First-principles data

- YWN3 in Cmcm: PET-OMAD-S (machine-learned potential) energy of formation -1.11 eV per atom
- Cr3Si-type trimolybdenum silicide: AM05 energy of formation -0.40 eV per atom [measured: formation enthalpy -125.2 kJ/mol (single crystal, 298 K)]
- CdI2-type hafnium(IV) telluride, nanosheet, 1-layer: r2SCAN+D3(BJ) energy of formation -0.89 eV per atom
- Y₄BiTe₃ in #65: LAK (remark: doubtful: it includes the strain energy of another functional's geometry) energy of formation -1.21 eV per atom
- Pb4SeTe3 in Cmmm: SevenNet-0 (machine-learned potential) energy of formation -0.47 eV per atom
- Pd₈InAl₂ in #12: mBEEF (remark: doubtful: it includes the strain energy of another functional's geometry) energy of formation -0.69 eV per atom
- Ru₂PtNiAl₄ in #123: HSE06 (remark: doubtful: it includes the strain energy of another functional's geometry) energy of formation -0.99 eV per atom
- TaNb3Mo4 in P2/m: PET-OMat-S (machine-learned potential) energy of formation -0.07 eV per atom
- La₃AgO₆ in #10: PBEsol energy of formation -2.69 eV per atom
- TiTcCoSn in #216: HSE06 (remark: doubtful: it includes the strain energy of another functional's geometry) energy of formation -0.37 eV per atom
- ordered Sr₀.₅Ca₁.₅Al₂O₅ in #1: PBEsol energy of formation -3.09 eV per atom
- Hf₃AlN in #63: AM05 (remark: doubtful: it includes the strain energy of another functional's geometry) energy of formation -1.01 eV per atom